According to DFT-HSE06, Ir8ZnSn15 in No. 216 has a DOS near E_F (about ±0.4 eV) of 0.375 states/eV per atom.
At the DFT-PBEsol level, the neutral Ta(Mo) defect in Ta3Mo in No. 225 (32 atoms per supercell) shows a DOS near E_F (about ±0.4 eV) of 1.089 states/eV per atom.
According to HSEsol, the neutral V(S) defect (next to 3 La and 3 Y) in La3Y5S8 in No. 166 (32 atoms per supercell) has a DOS near E_F (about ±0.4 eV) of 0.408 states/eV per atom.
According to DFT-HSE06, the neutral Au(i) defect in Ba2Au3Zn4Ge in No. 115 (30 atoms per supercell) has a DOS near E_F (about ±0.4 eV) of 0.352 states/eV per atom.
At the DFT-r2SCAN level, the neutral Si(S) defect in AuCu2SiS4 in No. 121 (32 atoms per supercell) shows a DOS near E_F (about ±0.4 eV) of 0.410 states/eV per atom.
According to mBEEF, the Br(Se) defect (site 3 of 5) in NbMo3S3Se5 in No. 8 (on 1 of 10 sublattice sites) has a DOS near E_F (about ±0.4 eV) of 0.329 states/eV per atom.
At the DFT-PBEsol level, Ir2Rh3Pt2 in No. 2 shows a DOS near E_F (about ±0.4 eV) of 1.321 states/eV per atom.
According to r²SCAN+SOC, the neutral V(Ag) defect (next to 2 Ag, 6 Hf and 3 Zn) in HfAgZn in No. 189 (27 atoms per supercell) has a DOS near E_F (about ±0.4 eV) of 0.638 states/eV per atom.